Calculations on a 2D sheet of CdH$_2$O$_2$ (in-plane ε$_{xx}$ = ε$_{yy}$ = -2%) with HSE06@PBE yield an electron affinity χ of 1.76 eV.
With WC, we obtain for a 2D sheet of SSeW (-0.75% uniaxial strain along the shortest lattice vector) (remark: doubtful) an electron affinity χ of 3.18 eV.
Calculations on a sheet of B2PN (-1.6% uniaxial strain along a shortest lattice vector) with DFT-PBEsol yield an electron affinity χ of 3.19 eV.
Calculations on a 2D sheet of CrMoO$_6$ with DFT (LDA) (remark: doubtful) yield an electron affinity χ of 7.70 eV.
Calculations on a 2D sheet of PtSe$_4$Sn with DFT-PBEsol yield an electron affinity χ of 4.66 eV.
Calculations on a 2D sheet of BiGeInTe$_4$ with PBE0 (remark: doubtful) yield an electron affinity χ of 4.17 eV.
Calculations on a 2D sheet of GaSSeTl with DFT-PBEsol (remark: doubtful) yield an electron affinity χ of 4.19 eV.
Calculations on a 2D sheet of MoS$_2$ with revTPSS yield an electron affinity χ of 4.17 eV.
Calculations on a sheet of KBiCl4 with DFT (LDA) yield an electron affinity χ of 5.01 eV.
With DFT (LDA), we obtain for a 2D sheet of GeTe an electron affinity χ of 3.61 eV.
With PBE+SOC, we obtain for a 2D sheet of HfS$_4$Zr (+1% in-plane uniaxial strain perpendicular to the shortest lattice vector) an electron affinity χ of 5.22 eV.
With SCAN, we obtain for a 2D sheet of Hf$_2$SSe$_3$ (in-plane ε$_{xx}$ = ε$_{yy}$ = +1.5%) an electron affinity χ of 5.00 eV.
With DFT-PBE, we obtain for a sheet of MnBi2S4 an electron affinity χ of 4.76 eV.
Calculations on a 2D sheet of BiS$_4$SbSn with PBE+D3(BJ) (remark: doubtful) yield an electron affinity χ of 5.20 eV.
Calculations on a 2D sheet of IMgPZn with TPSS (remark: doubtful) yield an electron affinity χ of 2.15 eV.
Calculations on a 2D sheet of GeS$_4$Sn with DFT-PBEsol yield an electron affinity χ of 5.54 eV.
With DFT-r2SCAN, we obtain for a 2D sheet of Sb$_2$SeTe$_2$ an electron affinity χ of 4.18 eV.
With DFT (LDA), we obtain for a 2D sheet of BiSbSe$_4$Sn (remark: doubtful) an electron affinity χ of 5.21 eV.
Calculations on a 2D sheet of GaSe (in-plane ε$_{xx}$ = ε$_{yy}$ = +1%) with DFT-HSE06 yield an electron affinity χ of 3.49 eV.
Calculations on a 2D sheet of PtSSe (in-plane ε$_{xx}$ = ε$_{yy}$ = +0.8%) with rev-vdW-DF2 (remark: doubtful) yield an electron affinity χ of 4.26 eV.
With DFT-r2SCAN, we obtain for a 2D sheet of S$_2$Ti (in the ZrS$_2$ lattice) an electron affinity χ of 5.83 eV.
With SCAN, we obtain for a sheet of WMoS4 an electron affinity χ of 4.04 eV.
With HSE06@PBE, we obtain for a 2D sheet of Mo$_2$S$_5$Se$_3$W$_2$ (+3.6% in-plane uniaxial strain perpendicular to the shortest lattice vector) (remark: doubtful) an electron affinity χ of 3.58 eV.
With PBEsol+SOC, we obtain for a two-dimensional crystal of Re1 S2 Se2 V1 (remark: doubtful) an electron affinity χ of 4.75 eV.